Computed values

bare Ir(111), surface Ir atom (bonded to 9 Ir, and to Ru of the adsorbate; 0.1 Å above the adsorbate-free surface's top heavy atom) beside the adsorbed product of the step RuO4 → RuO3* + O*, coverage 0.98 per nm² by PBEsol ΔSCF on r2SCAN+rVV10 geometries (remark: its lab check passed, but had no case like this; the product may have lower forms) -> Ir 4f7/2 BE (vs. E<sub>F</sub>, one-point calibration to experiment) 60.56 eV, Ir 4f7/2 relative binding energy (substrate line set to zero) -0.25 eV